First-principles data

monoclinic MgCu2SnSe2S2 in No. 3 (superlattice period 1 + 1) was studied in SCAN+rVV10 (remark: doubtful: it includes the strain energy of another functional's geometry), where its E_form equals -0.65 eV per atom.

Within MACE-MPA-0 (machine-learned potential), orthorhombic CrFePt2 in No. 25 (remark: not the ground state) is found to have an E_form of -0.21 eV per atom.

Ca2Ir3Pb in R-3m was studied in MACE-MPA-0 (machine-learned potential), where its E_form equals -0.28 eV per atom.

Within LDA, tetragonal MgP2 in No. 98 (remark: doubtful: it includes the strain energy of another functional's geometry) is found to have an E_form of -0.39 eV per atom.

Within r2SCAN, tetragonal MgIr2CoC in No. 123 (remark: doubtful) is found to have an E_form of -0.10 eV per atom.

orthorhombic CsKAgF5 in No. 25 (superlattice period 2 + 2) was studied in PBEsol, where its E_form equals -1.97 eV per atom.

cubic MnNbCo4 in No. 216 (superlattice period 1 + 1) was studied in MACE-MPA-0 (machine-learned potential), where its E_form equals -0.10 eV per atom.

tetragonal La2Lu2Ge2O in No. 139 was studied in r2SCAN, where its E_form equals -1.59 eV per atom.